When Mg4CuO5 (I4/m) is calculated with r²SCAN, the calculated density is 4.319 g/cc, the mean nearest-neighbour distance is 2.082 Å, the lattice constant a is 6.659 Å, the lattice parameter c is 4.176 Å and the average of the 6 shortest interatomic distances from the Mg site is 2.094 Å.